Compound; Space group; Case; measured; Theory; Remark; Result
TiHf5Zr3; P-62m; -; -; PET-OMAD-S (machine-learned potential); -; "speed of sound (shear waves, polycrystal) 2.013 km s⁻¹; Debye characteristic temperature from elastic data 242.6 K"
akimotoite (magnesium metasilicate); R-3, No. 148; substitutional As on the Mg site, 1 out of 8; -; HSE; -; substitution energy 9.39 eV
monoclinic ordered In0.8Ga0.2P0.2Sb0.8; Cm, No. 8; -; -; HSE; -; theoretical electronic band gap 0.36 eV
Sc1 Se2; -; (001) thin film, t ≈ 10 Å, outermost Se atoms replaced with S; -; TASK; -; IP 5.87 eV
orthorhombic Na2 Pd1 Se2; Cmc2_1, No. 36; -; -; r²SCAN; -; "cell parameter a 3.711 angstrom; b-axis lattice constant 10.71 angstrom; unit-cell parameter c 11.32 angstrom"
CaIrAl4Si2; P4/mmm; neutral Si-on-Al antisite, 32-atom cell, from the pure elements; -; GGA-PBEsol; -; defect formation energy 0.50 eV
orthorhombic Ag1 Al2 Pd6; Fmmm, No. 69; -; -; optB88-vdW; -; density of electronic states g(E) within roughly 0.4 eV on either side of the Fermi level 0.362 states/eV per atom
orthorhombic Cu5 Pd1; Cmmm, No. 65; (100) surface, 5.5 Å thick film; -; HSE; doubtful: it includes the strain energy of another functional's geometry; surface energy per unit area 1.44 J/m²
Li2La4AgAuO4Se4; I-42m; -; -; HSE; -; average volume per atom 19.4 Å^3/atom
monoclinic ordered Cu2Zn0.5Cd0.5SnS4; C2, No. 5; -; -; PET-MAD-S 1.6 (machine-learned potential); -; bulk modulus K 70 GPa
Cr3Si-type Nb3Pt; -; substitutional Al on the Pt site, 1 out of 8; -; GGA-PBEsol; -; density of electronic states g(E) within roughly 0.4 eV on either side of the Fermi level 0.984 states/eV per atom
orthorhombic magnesium orthosilicate (Mg2SiO4); Fddd, No. 70; -; Mg2SiO4 (forsterite, Pnma): band gap 8.7 eV (300 K, normal-incidence specular reflectance); HSE; -; "theoretical widest DOS gap near the Fermi level E_F 5.989 eV; theoretical occupied-unoccupied gap 5.989 eV"